Computed values

| formula | method | remark | E_sub (Al replacing Mo, solid Al and Mo as references) [eV] | energy change on moving the impurity to this site from an equivalent site 5.0 Å below the surface [eV] |
|---|---|---|---|---|
| Al_Mo in MoSi2(112) (tetragonal, Si-terminated, site depth 1.1 Å) | RPBE on rescaled rev-vdW-DF2 geometries | the same calculation in rev-vdW-DF2 missed its lab check on pure metals | 2.55 | -0.23 |